Simulation summary

With r2SCAN meta-GGA, we obtain for Sr2Au5Al in I4mm a wavelength (dip in reflectance) of 690 nm and a reflectance (dip in reflectance) of 57 %.